Computed values

Compound  Symmetry  System  Functional  Remark  Formation enthalpy [eV atom⁻¹]
Ca3 Mg1  Cmcm  -  MACE-MPA-0 (machine-learned potential)  -  -0.02
Cr1 Ga1 Pt2  P4/mmm  -  DFT-HSE06  -  -0.68
HfZr7C4P  R3m  -  DFT (LDA)  -  -0.85
Al3 Ga4 P3 Sb4  R3m  -  DFT-r2SCAN  -  -0.30
C1 Ga1 Ti3  Pm-3m  -  DFT-HSE06  -  -0.73
Ga1 Mo1 Ni2  P4/mmm  -  MS0  -  -0.19
ZnSnSe  P3m1  -  DFT (LDA)  -  -0.20
Ag1 Au1 Mg2 S4  Cmmm  -  DFT-PBEsol  -  -0.67
Cd5 O12 V4  C2/c  -  r2SCAN+rVV10  -  -1.99
C6H14Cl4CoP2  P21/c  -  SevenNet-0+D3(BJ) (machine-learned potential)  -  -0.37
As8SeS5  C2/m  -  rev-vdW-DF2  doubtful: it relaxed to a cell whose proportions differ from the given one's by over 8%  -0.12
Ge2 Hf2 P1 Ti1 Zr3  Ama2  -  optPBE-vdW  doubtful: it includes the strain energy of another functional's geometry  -0.85
Co2 La2 Li1 Mg1 Si4  C222  -  PET-OMat-S (machine-learned potential)  -  -0.49
Mg1 Pb5 Se3 Te3  P3m1  -  DFT (LDA)  doubtful: it includes the strain energy of another functional's geometry  -0.53
TiNb3Se8  P-3m1  -  r2SCAN+rVV10  -  -1.02
Al3 Cu1 Pt1  I4mm  -  DFT-PBEsol  -  -0.46
Ag1 Au5 Hf4 Pd2  I4mm  ordered I4mm structure with 10% unlike-atom pairs  MACE-MPA-0 (machine-learned potential)  -  -0.61
Ni5 Sn2  P4/mmm  -  DFT-PBEsol  -  -0.13
Li7 Ni2  P-31m  -  DFT-PBEsol  -  0.11
Co1 Ta1 W6  P4/mmm  -  r2SCAN+rVV10  -  0.10
Al1 Sn1 Ti6  Pmm2  -  OFR2  doubtful: it includes the strain energy of another functional's geometry  -0.29
Nb1 S12 Y6  R-3  -  MACE-MPA-0 (machine-learned potential)  -  -1.73
Fe4 Ga1 In1 N2  P-6m2  -  BEEF-vdW  -  0.12
Au4 Sc3  I4/mmm  -  MACE-MPA-0 (machine-learned potential)  -  -0.72
Au2 Mg1 S4 Sn1  I-42m  -  DFT-HSE06  doubtful: it includes the strain energy of another functional's geometry  -0.45
Cl1 I5 Zr2  Amm2  -  r2SCAN+D3(BJ)-ATM  -  -1.51
Al4 N1 P1 Sb2  I-42m  -  MACE-MPA-0 (machine-learned potential)  -  -0.38
Mg1 Ni2 Si2  Cmcm  -  DFT-PBEsol  -  -0.47
Ca4 O11 Zr4  Amm2  -  DFT-r2SCAN  -  -3.40
O3 V1 Zn1  C2/c  ferromagnetic configuration  DFT-r2SCAN  -  -2.24
Au3 Cu3 Pt2  P2/m  -  DFT-r2SCAN  -  -0.04
Nb3 O10 V1  Pm  -  DFT-r2SCAN  -  -2.76